Calculated properties

According to DLPNO-CCSD(T)/CBS//B3LYP-D4 plus ωB97M-V/SMD solvation, the aqueous cleavage of the Si-N bond of Si(NH2)2(OH)-NHSiH3 (a cluster model of silicon nitride) by HF2⁻ (3 further explicit waters, etchant at 1 mol/L, associative path) (remark: this method missed its lab check; the change with temperature is unreliable; probably overstates the barrier, as another protonated group would leave first; ωB97M-V's Si-N barriers are far below those from measured etch rates) has a log10 of the Eyring rate constant per bond (s⁻¹) at 80 °C and 1 M etchant of -0.3. According to r2SCAN meta-GGA, the full 60° dislocation in ZnS [#216] (Burgers vector 1/2⟨110⟩, line along ⟨110⟩, glide plane (111), core structure: glide set, with a 5/7 ring and a single period, dipole array with cores 19 Å apart) (remark: not checked against measurements) has a θ$_{min}$ at the S core of 88 degrees, an upper limit of the bond-angle range at the S core of 134 degrees, a minimum relative change in atomic Voronoi volume at the S core, relative to bulk of -7.1 % and a maximum change in atomic Voronoi volume relative to bulk at the S core of 10.5 %. According to DFT (PBEsol), (011)-twinned MnP-type NiSi with Ni replaced by P at the twin boundary (solute concentration per unit boundary area: 1.51 nm⁻²) (remark: not checked against measurements) has a segregation energy at the most favourable site relative to the corresponding bulk NiSi site, negative if bound of -0.42 eV. At the r2SCAN-D4//ωB97X-D3(BJ) level, the separation of gas-phase Te(OH) into neutral Te and OH fragments (remark: not checked against measurements) shows a bond dissociation energy at 0 K of 2.61 eV.